Calculated properties

ScNb2Al4 (space group I4/mmm) | WC | energy of formation -0.40 eV/atom
KYSSe (space group R3m) | GW (G₀W₀@r²SCAN) | calculated band gap 3.65 eV
MgLaPt2Al2 (space group P-3m1) | r²SCAN+SOC | energy of formation -1.02 eV/atom
Na3MnH6 (space group R-3) | HSE06 | volume 10.7 Å³/atom
TiIn3 (space group I4/mmm) | PBEsol+DMFT | calculated band gap 0.00 eV
NbCoPdSi2 (space group I-4m2) | HSE06 (remark: doubtful; without LO-TO splitting) | top optical phonon 555 cm-1
La3As2Se (space group Immm), constrained to the La3As2S lattice | HISS | calculated band gap 0.00 eV
Sc2AlGaN4 (space group C2/m), +2.4% biaxial strain in the (001) plane, other dimensions held | PBEsol | lowest optical phonon at the zone centre (negative if imaginary) 110.2 cm⁻¹ | mean electronic relative permittivity 8.627 | long-wavelength refractive index (mean over directions) 2.937